Calculated properties

crystal; symmetry; case; method; remark; E_f [eV/atom]
SnPb5Cd2Se2Te6; Fmmm; -; optB88-vdW; doubtful: it includes the strain energy of another functional's geometry; -0.4
Pb2MoWO8; I-4; -; DFT-r2SCAN; -; -2.0
Sn4S6TeSe; R3m; -; DFT-PBE; -; -0.3
Sc2AlGaO6; R3; -; DFT-PBE; doubtful: it includes the strain energy of another functional's geometry; -2.9
3R-WS2; R3m; sheet, 1 layer; PBE+D3(BJ); -; -0.8
HfVO4; Pmc2_1; -; LAK; doubtful: it includes the strain energy of another functional's geometry; -3.2
Ga2TeSe; Cm; sheet, 1 layer; PET-OMAD-S (machine-learned potential); doubtful: it includes the strain energy of another functional's geometry; -0.4
Pb2ZrTiO6; Pmm2; -; DFT-r2SCAN; doubtful: it includes the strain energy of another functional's geometry; -2.7
Na2CeYSe4; C2/m; -; DFT-r2SCAN; doubtful: it includes the strain energy of another functional's geometry; -2.0
YSc2N3; P-3m1; -; DFT-PBEsol; -; -2.0
HfTi2Ta2NbN6; Pmm2; -; PET-OMAD-S (machine-learned potential); -; -1.6
In3Ga3S3Te2Se; -; sheet; DFT-PBE; doubtful: it includes the strain energy of another functional's geometry; -0.5